Computed values

formula; space group; system; method; remark; result
Cs2NaLi2Br5; P1, triclinic; +3% uniaxial strain along [100], other dimensions held; HSE12; -; theoretical smallest direct gap 5.737 eV
C28H15N5; P-1, triclinic; at 1.5 GPa; HSE06+D3(BJ); doubtful; theoretical smallest direct gap 0.442 eV
C8H12O4; P-1; at 8 GPa; rVV10; -; theoretical smallest direct gap 3.002 eV
C10H12P2O4; P-1, triclinic; at 0.5 GPa; HSE06+D3; -; "theoretical smallest direct gap 4.800 eV; hole mass (harmonic mean over directions) 2.144 m_e"